Calculated properties

crystal	system	theory	remark	V-O internuclear distance across the new bond in the optimized product structure [Å]
(0001)-oriented α-Al₂O₃ with a hydroxylated surface, 15.3 bridge-bonded OH per nm²	reaction O-H* + VCl4 → O-VCl3* + HCl (first ligand exchange), 1.37 nm² cell	r2SCAN+rVV10	other bonds change too	1.76